Relaxed structures from a DFT study of a Si dangling bond (backed by two O and one Si) near the interface of SiO2 on Si(110)

They can include metastable forms and reference structures, such as a clean host or a free molecule. Learned potentials proposed many of the starting structures, and made any amorphous part.

A reaction's end (H7O73SSi152, net moment 1 μB), relaxed in r2SCAN:
233
Lattice="10.8886 0 0 0 11.5491 0 -0.1241 0.8352 31.0585" pbc="T T T"
Si 1.539 0.299 0.635
Si 7.938 2.131 0.633
Si 1.497 4.048 0.568
Si 7.958 6.066 0.632
Si 1.444 7.872 0.603
Si 2.834 5.994 0.713
Si 2.74 9.839 0.691
Si 6.621 0.195 0.829
Si 2.925 2.189 0.798
Si 6.686 4.109 0.84
Si 6.68 8.012 0.848
Si 8.061 9.912 0.789
Si 9.502 2.171 2.439
Si 0.014 4.09 2.45
Si 9.52 6.024 2.436
Si 0.016 0.273 2.485
Si -0.003 7.942 2.494
Si 9.536 9.886 2.603
Si 4.063 6.023 2.711
Si 3.995 9.863 2.687
Si 5.349 0.228 2.762
Si 4.073 2.195 2.804
Si 5.409 4.11 2.773
Si 5.382 7.976 2.77
Si 8.181 2.176 4.446
Si 8.193 6.031 4.447
Si 1.295 0.264 4.497
Si 1.287 4.111 4.475
Si 1.293 7.95 4.492
Si 8.184 9.881 4.545
Si 6.819 0.249 4.571
Si 2.636 2.19 4.615
Si 6.842 4.11 4.587
Si 2.649 6.03 4.562
Si 6.829 7.955 4.592
Si 2.635 9.879 4.569
Si 10.856 0.262 6.443
Si 9.499 2.183 6.408
Si 10.847 4.114 6.419
Si 9.499 6.041 6.415
Si 10.858 7.958 6.441
Si 5.422 0.262 6.468
Si 4.059 2.191 6.485
Si 5.433 4.112 6.475
Si 4.057 6.032 6.456
Si 5.425 7.958 6.484
Si 4.054 9.884 6.459
Si 9.509 9.884 6.477
Si 8.134 2.19 8.337
Si 1.337 4.117 8.344
Si 8.132 6.045 8.346
Si 1.345 0.265 8.364
Si 6.774 0.265 8.389
Si 2.701 2.194 8.397
Si 6.778 4.116 8.394
Si 2.704 6.039 8.376
Si 1.345 7.963 8.36
Si 6.771 7.966 8.412
Si 2.705 9.888 8.391
Si 8.133 9.889 8.386
Si 4.056 2.196 10.316
Si 9.504 2.192 10.256
Si -0.029 4.125 10.264
Si 5.417 4.122 10.312
Si 4.062 6.047 10.299
Si 9.501 6.052 10.265
Si -0.016 7.969 10.287
Si 5.42 7.972 10.341
Si 4.057 9.892 10.327
Si 9.509 9.889 10.295
Si -0.023 11.815 10.286
Si 5.414 11.817 10.308
Si 2.68 2.198 12.22
Si 8.136 2.194 12.174
Si 1.336 4.137 12.187
Si 6.786 4.128 12.222
Si 2.702 6.058 12.211
Si 8.144 6.057 12.196
Si 1.335 7.976 12.227
Si 8.156 9.895 12.22
Si 1.333 11.813 12.219
Si 6.785 11.808 12.215
Si 6.782 7.985 12.271
Si 2.7 9.897 12.257
Si 4.07 2.184 14.112
Si 9.531 2.201 14.06
Si -0.026 4.135 14.1
Si 5.406 4.119 14.134
Si 4.08 6.076 14.122
Si 9.502 6.072 14.112
Si 9.505 9.888 14.148
Si -0.026 11.817 14.142
Si 5.418 11.82 14.133
Si -0.009 7.981 14.165
Si 5.418 8.001 14.215
Si 4.029 9.904 14.22
Si 1.45 4.11 15.933
Si 2.76 2.167 16.046
Si 8.224 2.218 15.982
Si 6.792 4.106 16.028
Si 2.688 6.081 15.999
Si 8.077 6.066 15.984
Si 8.111 9.91 16.047
Si 6.827 11.867 16.013
Si 1.311 11.852 16.087
Si 1.259 7.969 16.16
Si 6.712 8.006 16.204
Si 2.644 9.898 16.168
Si 0.156 4.191 17.827
Si 9.491 5.941 17.816
Si 9.625 2.325 17.892
Si 4.017 6.002 17.919
Si 5.507 11.838 17.94
Si 4.129 2.195 17.972
Si 5.447 4.129 17.968
Si 9.443 9.945 17.965
Si -0.046 11.833 18.035
Si 10.669 7.94 18.067
Si 4.021 10.053 18.111
Si 5.239 7.972 18.15
O 8.552 2.741 19.083
O 8.574 5.496 19.13
H 3.249 2.188 19.179
O 0.996 4.318 19.259
O 3.098 5.934 19.283
O 8.511 10.059 19.332
O 6.439 11.726 19.301
O 6.34 4.134 19.367
O 0.898 11.699 19.389
O 3.282 10.548 19.524
O 5.93 7.68 19.642
Si 7.926 4.114 19.676
Si 1.894 5.327 20.155
Si 7.42 10.839 20.221
Si 1.857 10.742 20.281
Si 0.293 7.967 20.389
O 1.309 9.247 20.452
O 1.039 6.551 20.758
Si 5.975 8.244 21.145
O 6.628 9.72 21.087
O 8.255 4.05 21.237
O 8.118 11.855 21.272
O 2.488 4.521 21.413
O 1.904 11.4 21.767
O 4.516 8.417 21.857
O 6.766 7.215 22.146
O 3.065 2.093 22.237
O 4.938 3.967 22.305
Si 3.343 3.673 22.446
Si 7.703 0.83 22.741
O 6.59 1.99 22.695
Si 8.681 4.573 22.681
O 9.026 6.159 22.713
Si 2.087 0.995 22.899
S 0.166 8.244 22.921
H 1.499 8.398 22.956
H -0.033 9.569 22.955
O 9.958 3.75 23.217
Si 6.062 3.374 23.321
Si 7.945 7.237 23.27
O 0.707 1.69 23.4
O 8.287 8.832 23.424
O 9.024 1.301 23.52
Si 4.371 8.441 23.471
O 7.009 11.181 23.545
O 7.342 4.329 23.577
Si 10.208 2.312 23.932
O 3.124 9.358 23.93
O 2.917 3.994 23.988
O 4.02 6.932 23.975
O 5.733 9.009 24.153
Si 7.183 9.746 24.211
O 2.783 11.892 24.221
O 5.322 3.201 24.761
O 7.732 6.81 24.833
Si 2.509 10.473 24.948
O 0.897 10.363 25.075
Si 3.887 3.756 25.273
O 10.121 2.543 25.542
Si 3.51 6.651 25.493
O 1.894 6.802 25.594
H 0.537 9.777 25.747
O 7.637 9.994 25.744
O 10.198 7.107 25.942
O 4.004 5.201 26.001
O 8.976 4.848 26.104
Si 8.717 6.442 26.072
O 3.265 2.67 26.271
H 6.241 12.067 26.298
O 4.186 7.793 26.386
O 3.171 10.257 26.413
Si 9.448 3.427 26.721
Si 0.735 7.026 26.697
Si 6.742 10.803 26.846
Si 4.112 9.185 27.187
O 5.562 9.825 27.292
O 8.149 2.745 27.419
O 8.039 7.03 27.412
O 0.987 8.426 27.481
O 1.39 1.35 27.562
Si 2.66 2.329 27.713
O 0.823 5.894 27.825
O 10.491 3.635 27.944
O 7.564 11.065 28.201
O 2.186 3.705 28.434
O 9.929 12.089 28.386
O 9.716 9.488 28.461
O 3.738 1.526 28.617
Si 0.783 4.497 28.62
O 7.437 4.917 28.717
O 3.733 8.754 28.703
Si 7.477 3.317 28.782
Si 7.378 6.515 28.787
Si 0.398 9.211 28.773
Si 0.607 12.153 28.754
O 5.941 2.842 28.867
O 5.845 7.037 28.88
O 1.168 10.634 28.873
Si 8.983 10.874 28.889
Si 4.803 2.072 29.702
Si 4.716 7.889 29.676
O 8.323 2.864 30.1
O 8.264 6.993 30.071
O 0.761 1.347 30.18
O 0.535 4.785 30.19
O 0.56 8.469 30.194
O 5.506 0.889 30.549
O 3.768 6.869 30.496
O 8.873 10.878 30.494
O 5.489 8.926 30.642
H 3.561 10.701 30.611
O 3.999 3.05 30.709
H 5.613 4.991 30.76

A reaction's end (H7O73SSi152, net moment 1 μB), relaxed in r2SCAN:
233
Lattice="10.8886 0 0 0 11.5491 0 -0.1241 0.8352 31.0585" pbc="T T T"
Si 1.493 4.071 0.526
Si 1.486 0.294 0.602
Si 7.91 2.133 0.627
Si 7.935 6.063 0.635
Si 1.411 7.875 0.643
Si 2.834 6.014 0.694
Si 2.705 9.845 0.687
Si 6.601 0.193 0.841
Si 2.887 2.183 0.758
Si 6.658 4.11 0.845
Si 6.658 8.019 0.826
Si 8.044 9.914 0.806
Si 9.488 2.188 2.427
Si 0.006 4.107 2.424
Si 9.502 6.037 2.44
Si -0.001 0.287 2.485
Si 10.872 7.951 2.536
Si 9.524 9.898 2.616
Si 4.05 6.039 2.702
Si 3.974 9.877 2.68
Si 5.324 0.244 2.767
Si 4.034 2.203 2.781
Si 5.381 4.115 2.775
Si 5.368 7.991 2.758
Si 8.172 2.199 4.441
Si 8.177 6.049 4.449
Si 1.283 0.285 4.5
Si 1.275 4.133 4.459
Si 1.286 7.969 4.52
Si 6.806 0.274 4.571
Si 2.622 2.212 4.61
Si 6.824 4.127 4.586
Si 2.642 6.05 4.56
Si 6.816 7.977 4.584
Si 2.625 9.901 4.573
Si 8.172 9.904 4.553
Si 9.495 2.212 6.403
Si 10.843 4.144 6.411
Si 9.49 6.068 6.418
Si 5.417 0.293 6.472
Si 10.852 0.291 6.453
Si 4.051 2.221 6.482
Si 5.427 4.14 6.48
Si 4.054 6.061 6.454
Si 5.42 7.989 6.481
Si 10.85 7.986 6.463
Si 4.049 9.915 6.463
Si 9.502 9.915 6.483
Si 8.136 2.227 8.336
Si 1.338 4.155 8.336
Si 1.345 0.303 8.379
Si 6.773 0.303 8.391
Si 2.702 2.231 8.4
Si 6.779 4.152 8.398
Si 2.706 6.077 8.38
Si 8.132 6.082 8.352
Si 1.346 8 8.38
Si 6.771 8.005 8.41
Si 2.707 9.926 8.403
Si 8.133 9.929 8.393
Si -0.013 0.313 10.312
Si 5.423 0.313 10.316
Si 4.064 2.239 10.319
Si 9.51 2.237 10.252
Si -0.023 4.17 10.258
Si 5.426 4.167 10.32
Si 4.071 6.095 10.302
Si 9.506 6.097 10.27
Si -0.014 8.018 10.308
Si 5.429 8.021 10.345
Si 4.062 9.939 10.341
Si 9.514 9.939 10.3
Si 2.695 2.249 12.228
Si 8.151 2.246 12.172
Si 1.353 4.189 12.172
Si 6.8 4.184 12.23
Si 2.707 6.118 12.21
Si 8.159 6.113 12.204
Si 1.345 8.035 12.246
Si 8.175 9.951 12.231
Si 6.798 11.861 12.223
Si 6.798 8.042 12.273
Si 2.713 9.951 12.283
Si 1.343 11.868 12.26
Si 4.091 2.247 14.118
Si 9.555 2.261 14.051
Si 0 4.193 14.084
Si 5.404 4.201 14.129
Si 9.534 6.128 14.114
Si 4.084 6.154 14.119
Si 5.426 11.873 14.137
Si 0.015 8.044 14.196
Si 5.442 8.061 14.218
Si 9.53 9.951 14.16
Si 0.004 11.88 14.212
Si 4.042 9.963 14.251
Si 8.149 2.303 15.892
Si 1.488 4.187 15.902
Si 6.776 4.206 16.023
Si 8.141 6.118 16.001
Si 2.726 6.154 16.021
Si 8.131 9.964 16.046
Si 6.84 11.917 16.007
Si 2.8 2.248 16.062
Si 6.756 8.034 16.194
Si 1.32 8.063 16.184
Si 2.709 9.991 16.245
Si 1.344 11.951 16.181
Si 9.54 2.47 17.74
Si 0.188 4.225 17.777
Si 9.561 6.025 17.851
Si 4.166 2.241 17.988
Si 5.479 4.18 17.995
Si 4.03 6.023 17.96
Si 9.426 10.062 17.982
Si 5.57 11.909 17.959
Si 10.737 8.062 18.074
Si 4.199 10.054 18.148
Si 5.341 7.95 18.164
Si 0.161 11.75 18.244
O 8.581 2.852 19.026
H -0.037 1.336 19.226
H 3.285 2.205 19.194
O 1.048 4.176 19.198
O 8.637 5.588 19.153
O 1.167 10.844 19.207
O 3.082 5.886 19.304
O 8.436 10.127 19.294
O 6.388 4.233 19.379
O 6.451 11.842 19.357
O 6.105 7.642 19.61
Si 7.974 4.208 19.691
O 3.673 10.515 19.673
Si 1.902 5.178 20.146
Si 0.709 7.911 20.262
Si 7.383 10.875 20.255
Si 2.207 10.418 20.355
O 2.005 8.826 20.601
O 0.95 6.365 20.698
Si 6.092 8.184 21.131
O 6.597 9.723 21.074
O 8.317 4.113 21.241
H 10.177 9.871 21.218
O 2.47 4.356 21.398
O 8.11 11.817 21.352
S 10.116 8.588 21.609
O 1.917 11.289 21.691
O 4.61 8.196 21.795
O 6.949 7.213 22.124
O 3.048 1.955 22.333
O 4.902 3.862 22.317
Si 3.314 3.547 22.485
Si 8.701 4.551 22.731
Si 7.665 0.759 22.832
O 6.583 1.944 22.762
Si 2.025 0.839 22.899
O 9.127 6.114 22.869
O 9.926 3.638 23.238
O 0.636 1.561 23.34
Si 8.027 7.225 23.348
Si 6.043 3.338 23.356
Si 4.368 8.28 23.392
O 8.975 1.2 23.64
O 7.319 4.308 23.558
O 8.281 8.814 23.638
O 6.934 11.117 23.604
O 3.079 9.176 23.723
Si 10.184 2.211 23.964
O 2.886 3.928 24.009
O 4.072 6.796 23.99
H 0.318 9.348 23.99
O 5.677 8.922 24.11
O 2.582 11.651 24.229
Si 7.088 9.689 24.307
O 0.701 9.822 24.736
O 5.302 3.206 24.8
Si 2.286 10.138 24.757
O 7.71 6.725 24.877
Si 3.846 3.718 25.31
Si 3.549 6.632 25.522
O 10.153 2.474 25.573
O 1.951 6.906 25.613
O 10.215 7.062 25.875
O 7.439 9.948 25.857
O 9.018 4.789 26.12
O 3.93 5.154 26.059
Si 8.748 6.384 26.078
O 3.231 2.6 26.283
O 2.805 9.943 26.282
O 4.31 7.773 26.371
H 6.452 12.256 26.389
Si 9.454 3.362 26.741
Si 0.734 6.997 26.672
Si 6.624 10.895 26.898
Si 3.978 9.183 27.1
O 5.2 10.209 27.135
O 8.12 2.715 27.412
O 8.11 6.974 27.437
O 1.344 1.256 27.57
O 0.835 5.719 27.642
Si 2.62 2.23 27.719
O 0.914 8.26 27.651
O 10.458 3.532 28.002
O 7.41 10.916 28.31
O 9.83 12.005 28.345
O 2.158 3.594 28.469
O 9.609 9.406 28.514
O 3.707 1.442 28.629
Si 0.776 4.43 28.586
O 3.731 8.75 28.647
O 7.353 4.889 28.705
Si 0.508 12.08 28.744
O 5.909 2.779 28.844
Si 7.434 3.291 28.766
Si 7.381 6.489 28.785
Si 0.289 9.137 28.834
O 5.868 7.075 28.86
O 1.062 10.564 28.903
Si 8.887 10.804 28.904
Si 4.713 7.913 29.636
Si 4.774 2.022 29.694
O 8.281 2.863 30.094
O 0.549 4.84 30.137
O 8.261 6.935 30.084
O 0.654 1.295 30.168
O 0.435 8.466 30.299
O 3.765 6.903 30.475
O 8.854 10.891 30.514
O 5.484 0.863 30.569
O 5.474 8.953 30.616
H 3.522 10.686 30.603
O 3.981 3.021 30.691
H 5.581 4.998 30.768

A reaction's end (H7O73SSi152, net moment 1 μB), relaxed in HSE06:
233
Lattice="10.8886 0 0 0 11.5491 0 -0.1241 0.8352 31.0585" pbc="T T T"
Si 1.516 4.07 0.579
Si 1.521 0.314 0.657
Si 7.932 2.154 0.664
Si 2.847 6.034 0.707
Si 7.959 6.078 0.664
Si 1.437 7.897 0.697
Si 2.732 9.861 0.741
Si 2.922 2.196 0.814
Si 8.061 9.926 0.827
Si 6.624 0.21 0.863
Si 6.679 4.128 0.877
Si 6.688 8.028 0.887
Si 0.016 0.291 2.514
Si 9.507 2.192 2.461
Si 0.027 4.108 2.465
Si 9.524 6.034 2.465
Si -0.009 7.955 2.565
Si 9.543 9.905 2.632
Si 4.07 6.033 2.714
Si 3.999 9.878 2.721
Si 5.35 0.242 2.792
Si 4.071 2.203 2.822
Si 5.407 4.118 2.805
Si 5.38 7.986 2.798
Si 1.299 0.275 4.517
Si 8.188 2.189 4.463
Si 1.292 4.122 4.489
Si 8.194 6.038 4.465
Si 1.302 7.959 4.534
Si 6.827 0.263 4.591
Si 2.638 2.201 4.631
Si 6.846 4.117 4.61
Si 2.655 6.039 4.567
Si 6.835 7.963 4.61
Si 2.637 9.891 4.595
Si 8.185 9.892 4.564
Si 9.507 2.19 6.419
Si 10.853 4.121 6.429
Si 9.504 6.046 6.427
Si 5.428 0.27 6.48
Si 10.859 0.269 6.456
Si 4.065 2.198 6.494
Si 5.436 4.118 6.488
Si 4.065 6.038 6.458
Si 5.429 7.964 6.495
Si 10.86 7.963 6.467
Si 4.063 9.892 6.473
Si 9.514 9.89 6.489
Si 8.14 2.193 8.342
Si 1.345 4.12 8.345
Si 8.136 6.047 8.349
Si 1.353 0.267 8.368
Si 6.782 0.269 8.394
Si 2.705 2.196 8.399
Si 6.785 4.118 8.399
Si 2.711 6.041 8.376
Si 1.355 7.965 8.371
Si 6.778 7.968 8.417
Si 2.713 9.891 8.398
Si 8.136 9.891 8.392
Si 4.064 2.194 10.311
Si 9.514 2.191 10.253
Si -0.024 4.124 10.258
Si 5.423 4.119 10.308
Si 4.07 6.045 10.296
Si 9.509 6.05 10.26
Si -0.011 7.968 10.286
Si 5.428 7.969 10.341
Si 4.069 9.89 10.325
Si 9.517 9.888 10.292
Si -0.017 11.814 10.283
Si 5.421 11.817 10.306
Si 2.682 2.194 12.207
Si 8.147 2.189 12.167
Si 1.34 4.131 12.176
Si 6.797 4.122 12.208
Si 2.708 6.05 12.204
Si 8.152 6.051 12.183
Si 1.348 7.973 12.212
Si 2.711 9.891 12.247
Si 8.164 9.891 12.213
Si 1.344 11.804 12.207
Si 6.798 11.806 12.205
Si 6.794 7.979 12.264
Si 9.544 2.181 14.048
Si 4.077 2.179 14.088
Si -0.02 4.121 14.087
Si 5.416 4.109 14.109
Si 4.093 6.068 14.106
Si 9.513 6.061 14.092
Si -0.009 7.974 14.133
Si 9.508 9.884 14.141
Si -0.01 11.805 14.127
Si 5.421 11.818 14.108
Si 5.43 7.991 14.201
Si 4.048 9.898 14.198
Si 1.472 4.098 15.902
Si 2.781 2.158 16.025
Si 8.236 2.182 15.966
Si 6.833 4.075 15.972
Si 8.088 6.049 15.957
Si 2.714 6.063 15.991
Si 8.078 9.908 16.017
Si 6.794 11.855 16.003
Si 1.304 7.97 16.088
Si 2.671 9.899 16.14
Si 1.331 11.847 16.065
Si 6.712 7.984 16.194
Si 0.192 4.173 17.8
Si 9.517 5.92 17.775
Si 4.151 2.183 17.949
Si 9.643 2.326 17.867
Si 5.516 4.084 17.901
Si 4.085 5.934 17.884
Si 10.628 7.984 17.885
Si 9.409 9.994 17.919
Si 5.479 11.796 17.946
Si -0.033 11.838 18.001
Si 3.992 9.999 18.121
Si 5.25 7.936 18.153
O 8.615 2.75 19.083
O 8.626 5.496 19.103
H 3.273 2.219 19.153
O 1.042 4.256 19.223
O 6.396 4.122 19.301
O 3.268 5.686 19.281
O 8.544 10.095 19.323
O 6.436 11.692 19.281
O 0.877 11.677 19.365
O 3.172 10.398 19.511
O 5.968 7.661 19.626
Si 7.969 4.12 19.659
Si 1.968 5.252 20.106
Si 0.337 7.94 20.112
Si 7.428 10.838 20.221
Si 1.789 10.723 20.305
O 1.175 6.601 20.452
O 1.116 9.283 20.586
Si 6.025 8.211 21.139
O 6.655 9.695 21.06
O 8.258 4.079 21.222
O 8.073 11.878 21.274
O 2.412 4.541 21.473
O 1.907 11.441 21.742
O 4.565 8.34 21.843
O 6.844 7.213 22.134
O 2.998 2.12 22.309
O 4.88 3.961 22.325
H 10.694 7.872 22.277
Si 3.284 3.695 22.507
O 6.546 1.987 22.722
Si 8.653 4.574 22.684
O 9.046 6.147 22.73
Si 7.659 0.826 22.756
H 1.649 8.136 22.779
Si 2.027 0.992 22.929
O 9.902 3.729 23.237
Si 6.017 3.379 23.332
Si 7.996 7.251 23.29
S 0.614 7.455 23.279
O 0.638 1.678 23.401
O 8.357 8.837 23.429
O 7.292 4.35 23.544
Si 4.423 8.413 23.458
O 6.987 11.153 23.535
O 8.965 1.297 23.551
O 3.213 9.386 23.851
Si 10.154 2.297 23.956
O 4.043 6.937 24.025
O 2.901 4.042 24.05
O 5.81 8.937 24.107
Si 7.224 9.726 24.203
O 2.691 11.873 24.251
H 0.482 9.33 24.419
O 5.299 3.22 24.782
O 0.814 10.165 24.793
Si 2.406 10.387 24.844
O 7.818 6.827 24.857
Si 3.882 3.792 25.324
O 10.086 2.536 25.564
Si 3.592 6.702 25.568
O 1.991 6.88 25.738
O 7.64 9.978 25.739
O 9.003 4.858 26.145
O 4.054 5.231 26.053
Si 8.771 6.456 26.12
O 10.257 7.106 26.05
H 6.632 0.714 26.281
O 3.248 2.71 26.321
O 4.323 7.861 26.403
O 2.948 10.151 26.356
Si 9.449 3.43 26.753
Si 0.792 7.034 26.807
Si 6.804 10.903 26.791
O 5.393 10.206 27.033
Si 4.093 9.295 27.113
O 8.055 7.029 27.444
O 8.142 2.777 27.46
O 1.392 1.313 27.614
O 1.038 8.348 27.695
Si 2.658 2.299 27.752
O 0.876 5.817 27.838
O 10.496 3.602 27.976
O 7.532 10.925 28.227
O 9.902 12.045 28.407
O 2.179 3.642 28.522
O 9.712 9.445 28.535
O 3.758 1.508 28.637
Si 0.789 4.454 28.66
O 3.857 8.902 28.667
Si 7.466 3.344 28.818
O 7.391 4.939 28.757
Si 7.382 6.536 28.817
Si 0.576 12.132 28.795
O 5.944 2.839 28.906
O 5.868 7.099 28.907
Si 0.384 9.199 28.881
Si 8.961 10.826 28.914
O 1.141 10.626 28.975
Si 4.808 2.061 29.728
Si 4.739 7.978 29.667
O 8.316 2.907 30.138
O 8.266 6.987 30.111
O 0.715 1.342 30.218
O 0.532 4.779 30.223
O 0.497 8.508 30.334
O 3.732 6.99 30.458
O 8.837 10.886 30.517
O 5.516 0.892 30.587
O 4.002 3.033 30.737
O 5.51 8.966 30.68
H 3.551 10.697 30.661
H 5.592 5.02 30.808

A reaction's end (H7O73SSi152, net moment 1 μB), relaxed in HSE06:
233
Lattice="10.8886 0 0 0 11.5491 0 -0.1241 0.8352 31.0585" pbc="T T T"
Si 1.514 0.323 0.648
Si 1.529 4.091 0.557
Si 7.932 2.166 0.655
Si 2.864 6.054 0.688
Si 7.967 6.086 0.654
Si 1.437 7.907 0.709
Si 2.728 9.872 0.737
Si 2.92 2.203 0.796
Si 8.065 9.936 0.826
Si 6.627 0.22 0.858
Si 6.679 4.139 0.87
Si 6.696 8.037 0.883
Si 0.034 4.118 2.449
Si 0.016 0.302 2.513
Si 9.509 2.204 2.453
Si 9.526 6.041 2.462
Si -0.006 7.961 2.575
Si 9.547 9.913 2.63
Si 4.074 6.042 2.704
Si 4 9.886 2.716
Si 5.348 0.252 2.785
Si 4.066 2.212 2.81
Si 5.407 4.126 2.799
Si 5.384 7.994 2.792
Si 1.299 0.283 4.516
Si 8.188 2.197 4.458
Si 1.291 4.128 4.481
Si 8.193 6.043 4.462
Si 1.302 7.965 4.543
Si 6.825 0.271 4.586
Si 2.638 2.208 4.625
Si 6.843 4.123 4.607
Si 2.656 6.045 4.56
Si 6.835 7.97 4.607
Si 2.638 9.898 4.593
Si 8.184 9.9 4.56
Si 9.504 2.195 6.418
Si 10.851 4.126 6.424
Si 9.501 6.05 6.427
Si 5.426 0.275 6.478
Si 10.857 0.274 6.455
Si 4.062 2.202 6.492
Si 5.434 4.122 6.488
Si 4.062 6.042 6.455
Si 5.427 7.968 6.492
Si 10.857 7.967 6.473
Si 4.061 9.897 6.473
Si 9.511 9.896 6.488
Si 8.136 2.196 8.343
Si 1.341 4.122 8.344
Si 1.348 0.27 8.369
Si 6.776 0.271 8.395
Si 2.702 2.198 8.398
Si 6.78 4.121 8.402
Si 2.707 6.043 8.375
Si 8.132 6.049 8.351
Si 1.35 7.968 8.381
Si 6.773 7.97 8.415
Si 2.708 9.894 8.399
Si 8.132 9.894 8.392
Si 4.057 2.195 10.314
Si 9.507 2.192 10.256
Si -0.029 4.124 10.259
Si 5.417 4.12 10.313
Si 4.062 6.045 10.298
Si 9.503 6.05 10.263
Si -0.017 7.969 10.298
Si 5.42 7.97 10.34
Si 4.06 9.891 10.329
Si 9.51 9.889 10.294
Si -0.023 11.815 10.285
Si 5.415 11.818 10.31
Si 2.674 2.192 12.211
Si 8.14 2.188 12.172
Si 1.33 4.128 12.18
Si 6.789 4.12 12.215
Si 2.696 6.048 12.206
Si 8.145 6.05 12.187
Si 1.336 7.971 12.231
Si 8.157 9.889 12.215
Si 1.332 11.806 12.214
Si 6.79 11.804 12.211
Si 6.787 7.977 12.261
Si 2.699 9.891 12.252
Si 4.068 2.175 14.094
Si 9.525 2.181 14.063
Si -0.031 4.117 14.094
Si 5.406 4.105 14.116
Si 4.083 6.063 14.106
Si 9.501 6.055 14.1
Si 9.497 9.882 14.146
Si -0.023 11.805 14.137
Si 5.413 11.814 14.116
Si -0.021 7.97 14.159
Si 5.419 7.986 14.193
Si 4.038 9.894 14.2
Si 1.462 4.094 15.91
Si 2.771 2.153 16.031
Si 8.209 2.183 15.983
Si 6.795 4.078 16.001
Si 8.07 6.041 15.962
Si 2.709 6.058 15.995
Si 8.068 9.9 16.021
Si 6.776 11.846 16.019
Si 1.299 7.963 16.117
Si 2.668 9.892 16.149
Si 1.325 11.84 16.072
Si 6.702 7.978 16.179
Si 0.173 4.167 17.803
Si 9.501 5.916 17.778
Si 9.631 2.313 17.877
Si 5.47 4.09 17.942
Si 4.044 5.957 17.915
Si 10.651 7.962 17.933
Si 9.407 9.969 17.918
Si 4.125 2.173 17.966
Si -0.043 11.816 18.004
Si 5.459 11.789 17.966
Si 5.263 7.93 18.142
Si 3.983 9.977 18.138
O 8.597 2.741 19.088
O 8.609 5.485 19.104
H 3.231 2.195 19.16
O 1.018 4.267 19.231
O 6.376 4.116 19.323
O 3.141 5.843 19.28
O 8.54 10.1 19.319
O 6.432 11.702 19.29
O 0.858 11.62 19.369
O 3.133 10.317 19.523
O 6.035 7.655 19.588
Si 7.954 4.112 19.666
Si 1.91 5.271 20.135
Si 0.269 7.922 20.196
Si 7.43 10.844 20.221
Si 1.757 10.667 20.323
O 1.034 6.542 20.609
O 1.06 9.254 20.664
H 9.85 7.914 20.873
Si 6.09 8.186 21.108
O 6.655 9.697 21.052
O 8.246 4.068 21.227
O 8.075 11.879 21.279
O 2.455 4.506 21.437
O 1.907 11.432 21.73
O 4.63 8.24 21.818
O 6.956 7.215 22.084
O 3.008 2.091 22.35
O 4.896 3.93 22.327
Si 3.299 3.669 22.507
Si 8.662 4.556 22.686
O 9.103 6.114 22.729
Si 7.669 0.806 22.77
O 6.563 1.971 22.759
Si 2.02 0.957 22.934
H 2.103 7.07 22.928
O 9.896 3.687 23.226
Si 6.031 3.37 23.348
S 0.827 6.905 23.289
Si 8.086 7.257 23.263
O 0.638 1.655 23.405
Si 4.502 8.357 23.429
O 8.442 8.843 23.419
O 6.999 11.122 23.533
O 8.975 1.254 23.577
O 7.301 4.348 23.553
O 3.312 9.353 23.791
Si 10.156 2.271 23.963
O 2.917 4.049 24.043
O 4.12 6.896 24.039
O 5.893 8.87 24.07
H 0.618 9.114 24.118
Si 7.281 9.697 24.193
O 2.63 11.793 24.256
O 0.848 9.9 24.638
O 5.306 3.225 24.797
O 7.877 6.837 24.833
Si 2.41 10.269 24.772
Si 3.881 3.789 25.328
O 10.096 2.526 25.569
Si 3.651 6.704 25.584
O 2.055 6.96 25.744
O 7.662 9.952 25.738
O 10.306 7.124 26.008
O 9.051 4.87 26.137
O 4.045 5.219 26.08
Si 8.819 6.467 26.1
H 6.726 0.727 26.252
O 3.235 2.696 26.307
O 2.905 10.054 26.306
O 4.414 7.854 26.402
Si 9.465 3.435 26.75
Si 0.828 7.048 26.794
Si 6.82 10.908 26.757
O 5.359 10.286 26.932
Si 4.115 9.301 27.071
O 8.146 2.797 27.448
O 8.106 7.03 27.433
O 1.39 1.296 27.616
Si 2.659 2.28 27.744
O 1.036 8.321 27.744
O 0.918 5.78 27.76
O 10.504 3.595 27.982
O 7.509 10.892 28.216
O 9.886 12.034 28.389
O 2.189 3.62 28.523
O 9.698 9.435 28.537
O 3.769 1.496 28.623
Si 0.81 4.452 28.637
O 3.905 8.938 28.635
O 7.386 4.953 28.742
Si 7.466 3.358 28.807
Si 7.41 6.55 28.801
Si 0.559 12.125 28.793
O 5.946 2.845 28.893
O 5.902 7.131 28.893
Si 0.366 9.192 28.903
Si 8.942 10.817 28.903
O 1.123 10.62 28.983
Si 4.765 8.007 29.647
Si 4.814 2.06 29.715
O 8.314 2.923 30.128
O 8.288 6.988 30.104
O 0.69 1.339 30.215
O 0.556 4.821 30.191
O 3.742 7.026 30.433
O 0.467 8.52 30.364
O 8.824 10.895 30.505
O 5.527 0.896 30.576
O 4.005 3.028 30.724
O 5.524 8.989 30.673
H 3.546 10.702 30.655
H 5.59 5.032 30.802
